DFT results

tetragonal ZrSiO4 [P4/nbm] was studied in r2SCAN, where its directionally averaged hole effective mass (harmonic mean) equals 1.904 m_e.

tetragonal ordered Hf0.75Zr0.25S2 [P-42m] was studied in PBEsol, where its formation energy from the elements equals -1.39 eV atom⁻¹.

Within HSE03, monoclinic ordered W0.5Mo0.5Te1.25S0.25Se0.5 [Cm] is found to have a calculated Eg (direct) of 1.226 eV.

Within LDA, tetragonal NaLaZr2O6 (sodium lanthanum zirconium oxide) [P4/mmm] (at 2 GPa) is found to have a cell volume per atom of 13.3 Å³ per atom.

Within r2SCAN, CsLiMoS4 [F-43m] is found to have a directionally averaged hole effective mass (harmonic mean) of 1.250 m_e.

WMo [Cmme] (-2% biaxial strain in the (010) plane) was studied in PBE, where its wavenumber of the lowest-lying optical phonon at the Brillouin zone centre (negative if imaginary) equals 107.9 1/cm.

Within PBE, monoclinic LuScTa2O8 (lutetium scandium tantalum oxide) [P2] (-1.6% biaxial strain in the (001) plane) is found to have a strain energy per atom of 5.983 meV/atom and a mean biaxial stress (tension positive) of -4.679 GPa.

Within PET-OMat-S (machine-learned potential), C11b NbSi2 (-0.5% biaxial strain in the (001) plane) is found to have a strain energy per atom of 0.771 meV/atom and a mean biaxial stress (tension positive) of -1.664 GPa.